Computed values

| Compound | Case | Method | Remark | Thermodynamic threshold energy at 0 K [eV] |
|---|---|---|---|---|
| gas-phase ion-pair formation e⁻ + Sn(OH)(Me-amd) → Sn(Me-amd)⁺ + OH⁻ + e⁻ | Me-amd: N,N'-dimethylacetamidinato | ωB97M-V//ωB97X-D3(BJ) | not checked against measurements | 7.85 |
| formation of rearranged Ir(OAc)⁻ and neutral OAc by DEA to gaseous Ir(OAc)2 | - | ωB97M-V//ωB97X-D3(BJ) | not checked against measurements; a ground state's spin is unsure | 3.37 |
| gas-phase dissociative electron attachment e⁻ + RhCp(py) → RhCp⁻ + pyridine | py: pyridine | PBE0-D3(BJ)//ωB97X-D3(BJ) | not checked against measurements | 1.41 |
| gas-phase ion-pair formation e⁻ + AlCl(SMe) → AlCl⁺ + SMe⁻ + e⁻ | - | CCSD(T)//ωB97X-D3(BJ) | not checked against measurements | 9.20 |